Computed values

We ran r2SCAN on PtIrMo2 [Pmm2] and found that its reflectance (450 nm) is 61 %, its reflectance (550 nm) is 59 %, its reflectance (633 nm) is 56 % and its reflectance (650 nm) is 55 %.